DFT results

When the ZrO2–largely disordered Pb3Pt interface, with 7 O/nm² at the interface is calculated with r2SCAN with HSE06 band edges (remark: a learned potential made the glass; doubtful), the p-type Schottky barrier is 3.081 eV.